Calculated properties

| crystal | space group | system | theory | remark | result |
|---|---|---|---|---|---|
| Mn2Ru3 | Immm | - | GGA-PBE | not the ground state | lattice constant a 2.658 Å; lattice constant b 3.694 Å; lattice constant c 13.26 Å; density 10.54 g/cm³; mean distance to the nearest neighbour 2.614 Å; shortest distance between two atoms 2.602 Å |
| Li2TaSbO6(11-20) | R-3, rhombohedral | d_slab = 7.8 Å | PW91 | - | ionization energy 7.12 eV |